| Compound | Symmetry | System | Method | Remark | Result |
|---|---|---|---|---|---|
| Y₂Ni₁₂P₇ | No. 174 | - | RPBE | - | adsorption energy of H by RPBE -0.67 eV; adsorption energy of H less that of S by RPBE 1.23 eV |
| ordered PbZr₀.₅Ti₀.₅O₃ | No. 99 | - | r²SCAN | - | net moment 0.00 μB/atom |
| SrLa₇Y₂₄O₄₈ | No. 2 | - | HSE06 | - | energy of formation -3.59 eV/atom |
| wurtzite-derived Mg₂PN₃ | - | - | a search for surface states (r2SCAN) | may differ on a face or cut of like energy | calculated reach of empty surface states into the gap 1.59 eV; calculated reach of filled surface states into the gap 0.02 eV; calculated part of the gap that surface states fill 1.61 eV |
| In₄GeS₄ | No. 205 | Cᵢ center | the study of a defect (r2SCAN, against HSE06's band edges) | - | defect's formation energy in mid-gap, under the growth that favours it 4.25 eV; interstitial's formation energy in mid-gap, from its element 4.25 eV |
| NaDyS2 | R-3m | P on S's site | r2SCAN+rVV10, against HSE06's band edges | 4f levels left out | defect's deepest level, from the nearer band edge 1.24 eV; defect's donor level, below the conduction-band bottom 2.56 eV; dopant acceptor level above the valence-band top 1.24 eV |
| MgPd₁₄Ga | No. 123 | - | r²SCAN | - | density 11.05 g/cm³; energy above competing phases 16 meV/atom; cohesive energy 4.12 eV/atom; states at Fermi level 1.13 per eV per atom |
| ordered Hg₀.₂₅Cd₀.₇₅Te | No. 215 | - | r2SCANh | - | energy of formation -0.52 eV/atom |
| NbNi₂B₂ | No. 12 | - | r²SCAN | - | shear modulus 128 GPa; Young's modulus 330 GPa |
| SrLuCuS₃ | No. 63 | - | r²SCAN | - | energy of formation -1.92 eV/atom |
| LuBiO₄ | No. 125 | Fᵢ center | the study of a defect (r2SCAN, against HSE06's band edges) | - | defect's formation energy in mid-gap, under the growth that favours it 1.40 eV; interstitial's formation energy in mid-gap, from its element -1.49 eV |
| Sc₄NiAg₃ | No. 123 | - | r²SCAN | - | net moment 0.00 μB/atom |